Calculated properties

Crystal; Case; Method; Remark; Hf 4f7/2 binding energy shift relative to the substrate peak [eV]
hydroxylated m-HfO2(001) at a bridging OH coverage of 7.6 nm⁻²; "surface Hf atom (bonded to 6 O and H; 1.1 Å below the adsorbate-free surface's top heavy atom) beside reacted B2H6 (rearranged), 0.95 nm⁻² coverage"; HSE06 ΔSCF on r2SCAN+rVV10 geometries; "its lab check passed, but had no case like this; other products may be lower; less sure for a transition metal in a compound"; 0.29